Calculated properties

With r2SCANh, we obtain for Zn8Ge4Si4P15N (space group P1, no. 1) a net moment of 0.00 μB/atom.
With r²SCAN, we obtain for In5IrSc (space group P4/mmm, no. 123) a net moment of 0.00 μB/atom.
With r2SCAN+rVV10, we obtain for Sn2Sr4Se9 (space group Pbam, no. 55) a net moment of 0.00 μB/atom.
Calculations on SrAl2Te4 (space group I422) with r2SCAN+rVV10 yield a net moment of 0.00 μB/atom.
Calculations on Cd2BaSb2 (space group P-3m1, no. 164) with r2SCAN+rVV10 yield a net moment of 0.00 μB/atom.
With r²SCAN, we obtain for Sn23Fe6 (space group Fm-3m, no. 225) a net moment of 0.00 μB/atom.
Calculations on Sn3Zr5S (space group P63/mcm, no. 193) with r²SCAN yield a net moment of 0.00 μB/atom.
Calculations on AgZnGaSe3 (space group C222) with r2SCAN+rVV10 yield a net moment of 0.00 μB/atom.
With r2SCAN+rVV10, we obtain for marcasite-type ruthenium diantimonide a net moment of 0.00 μB/atom.
With r2SCAN+rVV10, we obtain for ordered Mg0.25Zn0.75O (space group I-42m, no. 121) a net moment of 0.00 μB/atom.
Calculations on Sn3Y (space group Cmcm, no. 63) with r²SCAN yield a net moment of 0.00 μB/atom.
Calculations on CuRuTb (space group Imma, no. 74) with r²SCAN (remark: 4f moments left out) yield a net moment of 0.00 μB/atom.
Calculations on Ni2U3Si7 (space group Pm, no. 6) with r²SCAN yield a net moment of 0.00 μB/atom.
Calculations on Ag2SiSe3 (space group Cmc21, no. 36) with r2SCAN+rVV10 yield a net moment of 0.00 μB/atom.
With r²SCAN, we obtain for Ti5CN4 (space group R-3m) a net moment of 0.00 μB/atom.
Calculations on HfPt4Zn3 (space group Pmma) with r²SCAN yield a net moment of 0.00 μB/atom.
Calculations on Sb3AsS6 (space group Pmc21, no. 26) with vdW-DF-cx yield a net moment of 0.00 μB/atom.
Calculations on CaPrCrO4 (space group Cmc21) with r2SCAN+rVV10 (remark: 4f moments left out) yield a net moment of 0.00 μB/atom.
Calculations on chlorotrifluoromethane (space group Cmc21, no. 36) with r2SCAN+rVV10 yield a net moment of 0.00 μB/atom.
Calculations on Cu20CrO12(AsO4)7 (space group P1) with r2SCAN+U (remark: the magnetic order is undecided) yield a net moment of 0.04 μB/atom.
Calculations on Pb7ScTi8O24 (space group P4mm) with r²SCAN yield a net moment of 0.00 μB/atom.
Calculations on LiMo6S8 (space group R-3) with r²SCAN yield a net moment of 0.00 μB/atom.
Calculations on CuHfGe (space group Pnma, no. 62) with r²SCAN yield a net moment of 0.00 μB/atom.
Calculations on GaNi3Nb2 (space group P63/mmc, no. 194) with r²SCAN yield a net moment of 0.43 μB/atom.
Calculations on ordered ZnTe0.75Se0.25 (space group I-42m, no. 121) with r2SCAN+rVV10 yield a net moment of 0.00 μB/atom.
With HSEsol, we obtain for Ag16Ga7Al8BSe32 (space group I-4) a net moment of 0.00 μB/atom.
Calculations on Cr2V2C3 (space group Cmcm, no. 63) with r²SCAN yield a net moment of 0.00 μB/atom.
Calculations on BaSiP2O8 (space group C2/m, no. 12) with r²SCAN yield a net moment of 0.00 μB/atom.
Calculations on HfTeSe4 (space group Cmc21, no. 36) with r2SCAN+D4 yield a net moment of 0.00 μB/atom.
Calculations on SrRuB (space group P4/nmm) with r²SCAN yield a net moment of 0.00 μB/atom.
Calculations on ZnNdSbO (space group P4/nmm, no. 129) with HSE (remark: 4f moments left out) yield a net moment of 0.00 μB/atom.
With HSE, we obtain for Ba2ZnTeO6 (space group Fm-3m) a net moment of 0.00 μB/atom.